{"compound": "MnFe2P3", "space_group": "Pnma", "system": "(121) surface", "method": "r2SCAN", "work function φ [eV]": 4.72}
{"compound": "B1 O1 Ti3 (023) surface", "space_group": "Cmcm", "method": "r2SCAN", "work function φ [eV]": 4.09}
{"compound": "La1 Mn1 Sb1 Te1 (100) surface", "space_group": "P4/nmm", "method": "r2SCAN+rVV10", "work function φ [eV]": 4.00}
{"compound": "Zr3Co", "space_group": "Cmcm", "system": "(010) surface, no spin", "method": "PBEsol", "work function φ [eV]": 4.00}
{"compound": "Fe3 N1 Zn1 (111) surface", "space_group": "Pm-3m", "method": "r2SCAN", "work function φ [eV]": 5.19}
{"compound": "cubic perovskite SrFeO3 (210) surface", "method": "r2SCAN", "work function φ [eV]": 4.15}
{"compound": "Co1 Fe3 Si4 Y2 (106) surface", "space_group": "P4/nmm", "method": "r2SCAN", "work function φ [eV]": 3.94}
{"compound": "Co3Ga2Ge", "space_group": "Cmmm", "system": "(100) surface", "method": "r2SCAN", "work function φ [eV]": 4.68}
{"compound": "TcNi2B2", "space_group": "Pmmm", "system": "(112) surface, no spin", "method": "r2SCAN", "work function φ [eV]": 5.08}
{"compound": "Fe3 Mn1 (211) surface", "space_group": "Fm-3m", "method": "r2SCAN", "work function φ [eV]": 4.01}
{"compound": "Ca1 Ge1 Hg1 (100) surface", "space_group": "Pnma", "method": "r2SCAN+rVV10", "work function φ [eV]": 2.36}
{"compound": "Ta6IrAu", "space_group": "Pm-3", "system": "(111) surface", "method": "r2SCAN", "work function φ [eV]": 3.98}
{"compound": "Cr2 Mn1 Te6 V1 (0001) surface", "space_group": "R-3", "method": "r2SCAN", "work function φ [eV]": 4.20}
{"compound": "B2 Be3 Si1 (102) surface", "space_group": "P4_2/nmc", "method": "r2SCAN", "work function φ [eV]": 4.03}
{"compound": "Co4 Fe5 Ge1 (11-20) surface", "space_group": "R-3m", "method": "r2SCAN", "work function φ [eV]": 4.81}
{"compound": "Ag1 Mn1 Pt4 (113) surface", "space_group": "P4/mmm", "method": "r2SCAN", "work function φ [eV]": 5.09}
{"compound": "Mn1 Mo3 (210) surface", "space_group": "P4/mmm", "method": "r2SCAN", "work function φ [eV]": 3.91}
{"compound": "Mn4Pd2Cu2N", "space_group": "I4/mmm", "system": "(100) surface", "method": "r2SCAN", "work function φ [eV]": 4.19}
{"compound": "B2 FeCo (210) surface", "method": "r2SCAN", "work function φ [eV]": 4.34}
{"compound": "Al1 Mn3 Th2 (11-23) surface", "space_group": "R-3m", "method": "r2SCAN", "work function φ [eV]": 3.41}
{"compound": "Hf1 O1 Ti2 (100) surface", "space_group": "Cmmm", "method": "r2SCAN", "work function φ [eV]": 4.00}
{"compound": "Mn4CoAu", "space_group": "P42/mmc", "system": "(201) surface", "method": "r2SCAN", "work function φ [eV]": 3.91}
{"compound": "Al19 Co6 (20-1) surface", "space_group": "C2/m", "system": "spin polarization neglected", "method": "r2SCAN", "work function φ [eV]": 4.03}
{"compound": "C1 Fe2 Mo3 (211) surface", "space_group": "P4_132", "method": "r2SCAN", "work function φ [eV]": 4.09}